* amorphous indium gallium oxide with an atomic In:Ga ratio of 2:1, In atom (bonded to 6 O; 3.72 Å from the defect) at an O vacancy holding one H (charge +1; as H on metal; the missing O was bonded to 1 In and 2 Ga; nearest metals Ga at 1.9 Å, Ga at 2.5 Å, In at 2.6 Å, In at 2.9 Å and Ga at 3.6 Å): r2SCAN (remark: not checked against measurements; a learned potential made the glass; without the cell's charged background, about 0.2 eV higher per unit of positive charge; with the core hole its sign may differ) initial-state contribution to the In 1s binding energy shift from the average over In atoms in the defect-free film 0.74 eV, defect-induced initial-state shift in the In 1s binding energy of the same atom 0.16 eV
* amorphous InGaZnO4, In atom (with a share of the trapped electrons; neighbours O at 2.10, 2.28 and 2.30 Å; nearest metal Zn at 2.63 Å; 2.08 Å from the defect) at an O vacancy holding one H (charge -1; as H on metal; the missing O was bonded to 2 In and 2 Zn; nearest metals Zn at 1.8 Å, Zn at 2.0 Å, In at 2.1 Å, In at 2.6 Å and Zn at 3.8 Å): r2SCAN (remark: not checked against measurements; a learned potential made the glass; it may ionize in a larger cell; metals trap two of the electrons, and in HSE06 such forms are almost never as stable as charge +1; without the cell's charged background, about 0.2 eV higher per unit of positive charge; with the core hole its sign may differ) initial-state contribution to the In 1s binding energy shift from the average over In atoms in the defect-free film -0.10 eV, defect-induced initial-state shift in the In 1s binding energy of the same atom -0.16 eV
* amorphous indium zinc oxide with an atomic In:Zn ratio of 2:1, In atom (bonded to 5 O; to 6 O without the defect; 2.93 Å from the defect) at an O vacancy (charge 0; the missing O was bonded to 3 In and 1 Zn; nearest metals In at 1.6 Å, Zn at 1.8 Å, In at 2.0 Å, In at 2.9 Å and In at 3.7 Å): r2SCAN (remark: not checked against measurements; a learned potential made the glass; includes a lasting rearrangement of the glass; with the core hole its sign may differ) initial-state contribution to the In 1s binding energy shift from the average over In atoms in the defect-free film 0.14 eV, defect-induced initial-state shift in the In 1s binding energy of the same atom 0.05 eV
* amorphous form of In2O3, In atom (neighbours O at 2.15, 2.20, 2.26, 2.32 and 2.38 Å; H at 1.80 Å; nearest metal In at 3.33 Å; 1.8 Å from the defect) at an O vacancy holding one H (charge +1; as H on metal; the missing O was bonded to 4 In; nearest metals In at 2.0 Å, In at 2.4 Å, In at 2.5 Å, In at 2.6 Å and In at 3.4 Å): r2SCAN (remark: not checked against measurements; a learned potential made the glass; without the cell's charged background, about 0.2 eV higher per unit of positive charge; with the core hole its sign may differ) initial-state contribution to the In 1s binding energy shift from the average over In atoms in the defect-free film 0.29 eV, defect-induced initial-state shift in the In 1s binding energy of the same atom 0.28 eV